First-principles data

We ran r²SCAN on tetragonal YCo<sub>2</sub>Zn<sub>9</sub> (I4<sub>1</sub>/amd) and found that its yttrium 4d density of states at the Fermi energy per eV per yttrium atom is 0.75, its cobalt 3d density of states at the Fermi energy per eV per cobalt atom is 0.86 and its zinc 3d density of states at the Fermi energy per eV per zinc atom is 0.009.
We ran r²SCAN on monoclinic TiV<sub>4</sub>Mo (P2<sub>1</sub>/m) and found that its titanium 3d density of states at the Fermi energy per eV per titanium atom is 0.78, its vanadium 3d density of states at the Fermi energy per eV per vanadium atom is 0.64 and its molybdenum 4d density of states at the Fermi energy per eV per molybdenum atom is 0.39.
When YPt2AlSi (P4/nmm) is calculated with r²SCAN, the yttrium 4d density of states at the Fermi energy per eV per yttrium atom is 0.74, the platinum 5d density of states at the Fermi energy per eV per platinum atom is 0.37, the aluminum 3p density of states at the Fermi energy per eV per aluminum atom is 0.42 and the silicon 3p density of states at the Fermi energy per eV per silicon atom is 0.40.
When La2Pd5Ag (I4/mmm) is calculated with r²SCAN, the lanthanum 5d density of states at the Fermi energy per eV per lanthanum atom is 0.20, the lanthanum 4f density of states at the Fermi energy per eV per lanthanum atom is 0.026, the palladium 4d density of states at the Fermi energy per eV per palladium atom is 0.026 and the silver 4d density of states at the Fermi energy per eV per silver atom is 0.006.